First-principles data

| compound | symmetry | case | functional | remark | mean electron effective mass [m_e] |
|---|---|---|---|---|---|
| beta-Li₃N | - | shear strain of +1.5% between the [11-20] and [1-100] directions | BLYP | - | 0.39 |
| InSc₂YN₄ | Pmmm | - | optB88-vdW | - | 0.31 |
| ZnRbAs | P6₃/mmc | - | r2SCAN | - | 0.08 |
| ZnBe₄Te₅ | I-4m2 | - | HSE06 | - | 0.39 |
| BeHg3S4 | P-43m | at 2 GPa | LDA | - | 0.08 |
| AlGa₆PSb₆ | Imm2 | (001) plane strained biaxially by -3% | HSE06 | doubtful: two programs disagree under PBEsol | 0.27 |
| HfGa₂MgN₄ | P2/m | - | r2SCAN | - | 0.45 |
| Sn₂Mg₂P₃As | C2 | - | GLLB-SC | - | 0.16 |
| Sn₄PtS₁₀ | P-3m1 | - | rev-vdW-DF2 | - | 0.49 |
| Cu6SnMoS8 | F-43m | +3.6% shear strain between [110] and [001] | SG4 | - | 0.18 |
| β-TeO2 | Pbca | -1.5% biaxial strain in the (001) plane | AK13 | - | 0.66 |
| Sn2SSe3 | Pmn21 | - | rev-vdW-DF2 | doubtful | 0.27 |
| higher manganese silicide Mn₄Si₇ | - | uniaxially strained by +0.8% along [001] | LAK | - | 1.78 |
| ZrMgLiNaSe₄ | P2/m | uniaxially strained by -1.5% along [100] | HSE06 | - | 0.48 |
| PbMgP₂ | I-42d | uniaxial ε_[001] = +2.4%, ε_⊥ = 0 | r2SCAN | - | 0.09 |
| SnZrPb₂O₆ | Pm | - | PBEsol | - | 0.45 |
| TaGaSrO₅ | C2/c | - | PBEsol | - | 0.66 |
| RhCs₃H₆ | Fm-3m | - | r2SCAN | - | 0.50 |
| Mg4CdZnS6 | P2/m | at 2 GPa | HSE06 | - | 0.31 |
| delafossite CuLaO₂ | R-3m | - | r2SCAN | - | 0.74 |
| CaSrSiO₄ | Cmcm | - | mBJ | - | 0.72 |
| MgAlGaHfO6 | R3 | - | EV93 | - | 0.44 |
| Ga₃Al₅Sb₄As₄ | Cm | - | TASK | - | 0.22 |
| Pt₃S₅Se | R3 | same cell size and shape as Mo₃S₅Se | rev-vdW-DF2 | - | 0.43 |
| InIrF₆ | R-3m | - | optPBE-vdW | doubtful: it relaxed to a cell whose proportions differ from the given one's by over 8% | 1.13 |
| AlIn₃YN₅ | R3m | - | r2SCAN | - | 0.13 |
| SnAu₂SrSe₄ | I222 | - | mBJ | doubtful | 0.64 |
| MoCa₂SrN₄ | Pmn2₁ | under an applied pressure of 2 GPa | r2SCAN | - | 0.90 |
| Hf₂PbBaO₆ | Pmm2 | - | r2SCAN | - | 0.91 |
| TiZrO₄ | I4₁md | - | LDA+U | - | 1.05 |
| ZnCs₂S₂ | Ibam | - | PBEsol | - | 0.27 |
| AlGa₇S₈ | P3m1 | - | r²SCAN+D3(BJ) | - | 0.67 |